According to LC-ωPBE-D3(BJ)/SMD//B3LYP-D4, the cleavage of the Si–O bond by aqueous H2PO4⁻ in the Si(OH)3-OSiH3 cluster model of SiO2 (3 additional explicit water molecules, 1 M etchant, associative mechanism) (remark: this method missed its lab check; the change with temperature is unreliable) has a log10 of the Eyring rate per bond in s⁻¹ (80 °C, 1 mol/L of etchant) of 1.8 and a log10 of the Eyring rate per bond in s⁻¹ (160 °C, 1 mol/L of etchant) of 2.1.
At the LC-ωPBE-D3(BJ)/SMD//B3LYP-D4 level, the reaction in which peracetic acid oxidizes the Ge–Si bond of the SiGe model cluster GeH2(SiH3)–SiH3 in water (single-step oxidation in 1 M etchant, 3 extra water molecules treated explicitly) (remark: this method missed its lab check; the change with temperature is unreliable; ωB97M-V's barriers for Ge and SiGe are far above those from measured etch rates) shows a log10 of the Eyring rate per bond in s⁻¹ (80 °C, 1 mol/L of etchant) of -7.8.